Simulation summary

According to AM05, MnBi in P63/mmc has a net magnetic moment μ of 1.70 μB/atom. Experiment gives MnBi (P63/mmc) a saturation moment per atom of 1.98 μB (low-temperature phase).
According to PBEsol, dimanganese phosphide in P-62m, No. 189 (spins ferromagnetic) has a net magnetic moment μ of 1.13 μB/atom.